Calculated properties

Compound	Space group	System	Functional	Theoretical VBM–CBM gap [eV]	lab value
rock-salt zirconium(III) nitride(001) surface	-	slab thickness = 11.4 Å	optB88-vdW	0.00	bulk ZrN (NaCl type, Fm-3m): band gap = 0 eV (a metal, no gap)
AlGa2As3	P3m1	-	HSE06@PBE	1.54	-
c-boron nitride	-	-	PBE0@PBE	6.51	band gap = 6.4 eV (cubic)
Al2NP(11-20) surface	R3m	slab thickness = 8.7 Å	DFT (r2SCAN)	1.11	-
PbAs2O6	P-31m	-	HSE06@PBE	3.29	-
LuZrPt4	C2/m	-	DFT (r2SCAN)	0.00	-
CaBAs	C2/m	-	DFT (PBEsol)	0.00	-
lithium tetrathiophosphate	I-42m	-	PBEsol0	4.64	-
C	Fmmm	sheet, 1 layer	rVV10	0.00	C (graphene, P6/mmm): band gap = 0.0 eV (monolayer)
MnCrAl2O4Cl4	Fmm2	-	hybrid DFT (HSE06)	1.83	-
Zr2NbC3	Immm	-	LDA (VWN)	0.00	-
Pb6S5Se	P2/m	-	DFT (PBEsol)	0.33	-